First-principles data

Q: What does LC-ωPBE-D3(BJ)/SMD//B3LYP-D4 give for W-O bond breaking by OH⁻(aq) in WO₃ modeled as a WO₂(OH)-OWO₂OH cluster (hydrolytic pathway, 1 M etchant, 4 added explicit waters) (remark: this method missed its lab check; includes the metal's uptake of water; the metal may hold too few waters; forms with a further bridge, which can be much lower, were left out)?
A: The relative Gibbs free energy of the W–O cleavage TS at 25 °C (separated reactants = 0) is -82.7 kJ/mol and the Gibbs free energy of the product complex relative to the separated reactants at 25 °C is -99.2 kJ/mol.

Q: What does ωB97M-V/SMD//B3LYP-D4 give for hydrolytic cleavage of the tantalum–oxygen bond of the Ta₂O₅ model compound TaO(OH)₂-OTaO(OH)₂ by H₃O⁺ in aqueous acid (hydrolytic pathway, 1 M etchant, 6 added explicit waters) (remark: this method missed its lab check; includes the metal's uptake of water; the metal may hold too few waters; forms with a further bridge, which can be much lower, were left out)?
A: The relative Gibbs free energy of the Ta–O cleavage TS at 25 °C (separated reactants = 0) is -58.3 kJ/mol and the Gibbs free energy of the product complex relative to the separated reactants at 25 °C is -91.9 kJ/mol.

Task: estimate the PBE0-D3(BJ)/SMD//B3LYP-D4 result for oxidation of the Ge-Ge bond of cluster-model germanium, GeH₂(GeH₃)-GeH₃, by H₂O₂ with added HF in water (3 additional explicit water molecules, 1 M preassociated etchant, single-step oxidation) (remark: this method missed its lab check).
Answer: activation Gibbs energy ΔG‡ with respect to separated reactants, 2 Ge–O bonds forming as Ge–Ge and O–O bonds break, with 2 H transfers, 25 °C 142.0 kJ/mol

Task: estimate the LC-ωPBE-D3(BJ)/SMD//B3LYP-D4 result for the aqueous cleavage of the Zn-O bond of Zn(OH)(H2O)2-OIn(OH)2(H2O) (a cluster model of an oxide of In, Ga, Zn or Sn, such as IGZO or ITO) by acid hydrolysis with H3O⁺ (hydrolytic pathway, 1 M etchant, 3 added explicit waters) (remark: this method missed its lab check; includes the metal's uptake of water; the metal may hold too few waters; forms with a further bridge, which can be much lower, were left out).
Answer: relative Gibbs free energy of the Zn–O cleavage TS at 25 °C (separated reactants = 0) -19.5 kJ/mol and Gibbs free energy of the product complex relative to the separated reactants at 25 °C -28.4 kJ/mol

Q: What does LC-ωPBE-D3(BJ)/SMD//B3LYP-D4 give for Si–Cl bond scission by OH⁻(aq) in the Si(SiH₃)₃–Cl cluster representing a halogen-etched Si surface (microsolvated with 1 extra H2O, 1 mol·L⁻¹ etchant, adduct-free direct route) (remark: this method missed its lab check; no saddle was found, so a constrained structure stands in for it; with so few waters the separated reactants lie too high, so the etchant seems too reactive)?
A: The ΔG‡ relative to separated reactants (Si-O forming, Si-Cl breaking, H transfer, 25 °C) is 32.1 kJ/mol.

Task: estimate the ωB97M-V/SMD//B3LYP-D4 result for acid-mediated hydrolysis of the silicon–chlorine bond by aqueous H₃O⁺ on a halogen-etched silicon surface modeled as a Si(SiH₃)₃–Cl cluster (microsolvated with 1 extra H2O, 1 mol·L⁻¹ etchant, adduct-free direct route) (remark: this method missed its lab check; no saddle was found, so a constrained structure stands in for it; with so few waters the separated reactants lie too high, so the etchant seems too reactive).
Answer: G(TS) − G(separated reactants) at 25 °C for forming Si-O and breaking Si-Cl 116.0 kJ/mol

Task: estimate the ωB97M-V/C-PCM//B3LYP-D4 result for the aqueous oxidation of the Ge-H bond of GeH2(GeH3)-H (a cluster model of germanium) by peracetic acid with HF (3 further explicit waters, etchant at 1 mol/L, its parts already together, one-step oxidation) (remark: this method missed its lab check; probably too high, as this functional overestimates saddles with a long O-O bond).
Answer: ΔG(separated reactants → TS) at 25 °C with Ge–O/H–O forming, Ge–H/O–O breaking and 2 H transferring 143.5 kJ/mol